Computed values

Crystal & Symmetry & Theory & Remark & Result & expt. \\
\hline
palladium silicide & P4/nmm & SevenNet-l3i5 (machine-learned potential) & - & C44 11.59 GPa; νH 0.424; polycrystalline longitudinal sound velocity 4.926 km/s; speed of sound (shear waves, polycrystal) 1.784 km/s; Debye temperature (elastic) 245.3 K & Pd2Si (P-62m): Debye temperature 337 K (calorimetric, low-temperature specific heat) \\
Y4Zn3Al & R-3m & MACE-MPA-0 (machine-learned potential) & - & C44 29.71 GPa; νH 0.259 & - \\
CoPdNi2 & P-6m2 & SevenNet-0 (machine-learned potential) & - & C44 48.40 GPa; νH 0.358; polycrystalline longitudinal sound velocity 5.356 km/s; speed of sound (shear waves, polycrystal) 2.518 km/s; Debye temperature (elastic) 366.8 K & - \\
Ti4CoCu3 & I4mm & PET-OMat-S (machine-learned potential) & - & C44 79.89 GPa; νH 0.308; polycrystalline longitudinal sound velocity 5.690 km/s; speed of sound (shear waves, polycrystal) 2.996 km/s; Debye temperature (elastic) 413.3 K & - \\
CrTaC2 & P4/mmm & MACE-MPA-0 (machine-learned potential) & - & C44 127.5 GPa; νH 0.277; polycrystalline longitudinal sound velocity 6.805 km/s; speed of sound (shear waves, polycrystal) 3.783 km/s; Debye temperature (elastic) 582.0 K & - \\
LaH2I & R-3m & SevenNet-0+D3(BJ) (machine-learned potential) & - & C44 4.28 GPa; νH 0.295 & - \\
YNbSn & P4/nmm & MACE-MPA-0 (machine-learned potential) & doubtful: the cell is unstable against strain in DFT & C44 47.15 GPa; νH 0.300 & - \\
Co2Ni & I4_1/amd & PET-OMat-S (machine-learned potential) & - & C44 141.1 GPa; νH 0.274; polycrystalline longitudinal sound velocity 5.815 km/s; speed of sound (shear waves, polycrystal) 3.243 km/s; Debye temperature (elastic) 486.2 K & - \\
Cs2GeCl4Br2 & I4/mmm & PET-OMAD-S (machine-learned potential) & - & C44 7.86 GPa; νH 0.251; polycrystalline longitudinal sound velocity 2.268 km/s; speed of sound (shear waves, polycrystal) 1.308 km/s; Debye temperature (elastic) 137.9 K & - \\
Mn5FeCo4 & P4/mmm & MEAM (force field) & - & C44 93.04 GPa; νH 0.398; polycrystalline longitudinal sound velocity 5.223 km/s; speed of sound (shear waves, polycrystal) 2.154 km/s; Debye temperature (elastic) 321.5 K & - \\
La6Pt4CuAuIn6 & P-62m & PET-MAD-S 1.6 (machine-learned potential) & - & C44 45.22 GPa; highest phonon frequency at q = 0 for the cell used in the calculation 178.8 cm^-1; mixing energy relative to La3Pt2CuIn3 and La3Pt2AuIn3 in the P-62m structure 1.137 meV/atom; νH 0.290; polycrystalline longitudinal sound velocity 3.593 km/s; speed of sound (shear waves, polycrystal) 1.954 km/s & - \\
1T-platinum disulfide & - & r2SCAN+D3(BJ) & - & C44 26.45 GPa; νH 0.210 & - \\
CuAu-ordered copper indium sulfide & P-4m2 & PET-OMat-S+D3(BJ) (machine-learned potential) & - & C44 33.67 GPa; νH 0.351 & - \\
TiVC & I-4m2 & MACE-MPA-0 (machine-learned potential) & - & C44 64.02 GPa; νH 0.325; polycrystalline longitudinal sound velocity 7.112 km/s; speed of sound (shear waves, polycrystal) 3.626 km/s; Debye temperature (elastic) 526.9 K & - \\
CoPt4Pd & P4/mmm & EAM (force field) & - & C44 84.96 GPa; νH 0.383; polycrystalline longitudinal sound velocity 4.361 km/s; speed of sound (shear waves, polycrystal) 1.899 km/s; Debye temperature (elastic) 263.4 K & - \\
Au2Ag7 & P-31m & MACE-MPA-0 (machine-learned potential) & - & C44 22.81 GPa; νH 0.368; polycrystalline longitudinal sound velocity 3.262 km/s; speed of sound (shear waves, polycrystal) 1.492 km/s; Debye temperature (elastic) 191.1 K & - \\
Sc3Co2Pd & P4/mmm & SevenNet-0 (machine-learned potential) & - & C44 28.91 GPa; νH 0.409; polycrystalline longitudinal sound velocity 5.202 km/s; speed of sound (shear waves, polycrystal) 2.038 km/s; Debye temperature (elastic) 271.5 K & - \\
Pt2CuIn4 & R-3m & PET-OMAD-S (machine-learned potential) & - & C44 28.97 GPa; νH 0.409; polycrystalline longitudinal sound velocity 3.312 km/s; speed of sound (shear waves, polycrystal) 1.300 km/s; Debye temperature (elastic) 160.3 K & - \\
CdSiSb2 & I-42d & HSE06 hybrid DFT & - & C44 36.22 GPa; νH 0.277; polycrystalline longitudinal sound velocity 4.096 km/s; speed of sound (shear waves, polycrystal) 2.276 km/s; Debye temperature (elastic) 242.4 K & - \\
Ti5In2Sb & I4/mmm & PET-OMAD-S (machine-learned potential) & - & C44 76.66 GPa; νH 0.312; polycrystalline longitudinal sound velocity 4.891 km/s; speed of sound (shear waves, polycrystal) 2.555 km/s; Debye temperature (elastic) 325.8 K & - \\
Ta5Nb4Ru & P4/mmm & PET-MAD-S 1.6 (machine-learned potential) & - & C44 46.23 GPa; νH 0.350; polycrystalline longitudinal sound velocity 3.945 km/s; speed of sound (shear waves, polycrystal) 1.893 km/s; Debye temperature (elastic) 243.7 K & - \\
In4GaTe3Se2 & R-3m & DFT (PBEsol) & - & C44 22.91 GPa; νH 0.337; polycrystalline longitudinal sound velocity 3.429 km/s; speed of sound (shear waves, polycrystal) 1.702 km/s; Debye temperature (elastic) 191.2 K & - \\
SrCaIn2Al2Se8 & P422 & PET-MAD-S 1.6+D3(BJ) (machine-learned potential) & - & C44 17.14 GPa; highest phonon frequency at q = 0 for the cell used in the calculation 392.5 cm^-1; νH 0.262; polycrystalline longitudinal sound velocity 3.702 km/s; speed of sound (shear waves, polycrystal) 2.102 km/s; Debye temperature (elastic) 230.9 K & - \\
Zr2InGa2 & P4/mbm & PET-OMAD-S (machine-learned potential) & - & C44 86.65 GPa; νH 0.270 & - \\
YMnGe & P4/nmm & MACE-MPA-0 (machine-learned potential) & - & C44 46.44 GPa; νH 0.253; polycrystalline longitudinal sound velocity 4.500 km/s; speed of sound (shear waves, polycrystal) 2.587 km/s; Debye temperature (elastic) 318.1 K & - \\
CaCu2Al & R3m & SevenNet-0 (machine-learned potential) & - & C44 15.41 GPa; νH 0.318 & - \\
Mg4ZrZn5 & P4/mmm & PET-OMat-S (machine-learned potential) & - & C44 45.64 GPa; νH 0.337 & - \\
Cs2TaCl4I2 & I4/mmm & r2SCAN meta-GGA & - & C44 7.49 GPa; νH 0.266; polycrystalline longitudinal sound velocity 2.107 km/s; speed of sound (shear waves, polycrystal) 1.190 km/s; Debye temperature (elastic) 119.5 K & - \\
Al7P4Sb3 & R3 & PET-MAD-S 1.6 (machine-learned potential) & - & C44 33.70 GPa; νH 0.257; theoretical Vickers hardness (Hv, empirical model) 5.699 GPa; polycrystalline longitudinal sound velocity 5.867 km/s; speed of sound (shear waves, polycrystal) 3.355 km/s; Debye temperature (elastic) 384.8 K & - \\
BaInAlTe4 & P4/nbm & SevenNet-l3i5 (machine-learned potential) & - & C44 7.76 GPa; νH 0.317; polycrystalline longitudinal sound velocity 2.663 km/s; speed of sound (shear waves, polycrystal) 1.379 km/s; Debye temperature (elastic) 135.9 K & - \\
Zr2TaSi2 & P4/mbm & SevenNet-l3i5 (machine-learned potential) & - & C44 78.11 GPa; νH 0.297; polycrystalline longitudinal sound velocity 5.607 km/s; speed of sound (shear waves, polycrystal) 3.012 km/s; Debye temperature (elastic) 384.0 K & - \\
Ta2Nb5N7 & P-6m2 & MACE-MPA-0 (machine-learned potential) & - & C44 129.4 GPa; νH 0.312 & - \\